Crystal, Space group, expt., Functional, Result
CdNaSb, Pnma, -, r2SCAN+rVV10, D_calc 5.39 g/cm³; energy above the convex hull of competing phases 10 meV/atom; cohesive energy Ec 2.18 eV/atom
rocksalt ytterbium(II) sulfide, Fm3̄m, "density = 7.38 g/cm³, cohesive energy = 199.4 kcal/mol (mass spectrometry)", r2SCAN+rVV10, D_calc 8.08 g/cm³; energy above the convex hull of competing phases -509 meV/atom; cohesive energy Ec 5.17 eV/atom; N(EF) 0.53 per eV per atom
ThSbSe, Immm, -, r²SCAN, D_calc 8.12 g/cm³; cohesive energy Ec 5.14 eV/atom; N(EF) 0.106 per eV per atom
PtTeSe, P3m1, -, r2SCAN+rVV10, D_calc 9.82 g/cm³; energy above the convex hull of competing phases 14 meV/atom; cohesive energy Ec 4.20 eV/atom; N(EF) 0.30 per eV per atom